Computed values

compound & symmetry & theory & result \\
\hline
TiAs$_{2}$O$_{5}$ & P2$_{1}$/c, #14 & HSE & theoretical minimum direct band gap 4.68 eV; D$_{calc}$ 2.70 g/cm3 \\
LiCaCuAl(110) surface & F$\bar{4}$3m, #216 & GGA-PBEsol & surface formation energy 0.64 J/m² \\